## Ruddlesden-Popper Ba2ZrO4 (I4/mmm)
PBEsol results
shear modulus (Hill average): 58.90 GPa
Young's modulus (Hill average): 151.6 GPa
elastic constant C11: 232.6 GPa
elastic constant C12: 56.79 GPa
elastic constant C13: 71.17 GPa

## Hf2W2N3 (Imm2, no. 44)
LDA results
density of states within about 0.2 eV of the Fermi level: 0.496 states/eV per atom

## IrPt2AgO6 (R3, no. 146)
r²SCAN+rVV10 results
volume: 11.6 Å³ per atom

## HfNbGaC (P-6m2, no. 187)
PET-OMat-S (machine-learned potential) results
volume: 15.5 Å³ per atom

## SrSnNb2O6 (R3m, no. 160), at 4 gigapascals
TM results
density of states within about 0.2 eV of the Fermi level: 0.177 states/eV per atom

## Al3AsS3 (Cm, no. 8)
PBEsol results
theoretical smallest direct gap: 1.317 eV

## NaHgSe (C2/m, no. 12)
HSE06 results
remark: doubtful: it relaxed to a cell whose proportions differ from the given one's by over 8%
volume: 30.7 Å³ per atom

## YF3 (P63/mmc), on the lattice of PuF3
PBEsol results
mean distance to the nearest neighbour: 2.312 Å
mean distance from the Y site to its 11 nearest neighbours: 2.512 Å